Computed values

crystal; case; theory; remark; V_2 − V_1 (mean electrostatic potential at each layer's atoms, layers numbered from the bottom) [mV]; V_3 − V_2 (mean electrostatic potential at each layer's atoms, layers numbered from the bottom) [mV]; V_4 − V_3 (mean electrostatic potential at each layer's atoms, layers numbered from the bottom) [mV]; V_5 − V_4 (mean electrostatic potential at each layer's atoms, layers numbered from the bottom) [mV]
5-layer stack of WS2 in AbA BcB CbC AcA CaC stacking; site order: bottom to top, uppercase = anion; HSE06 on r2SCAN+rVV10 geometries; not checked against measurements; -42.2; 0.2; 49.4; -6.5